r²SCAN run on Ca2Y3Pt4 (P21/c) finished: avg. Bader charge (Ca) = 1.39 e, avg. Bader charge (Y) = 1.67 e, avg. Bader charge (Pt) = -1.95 e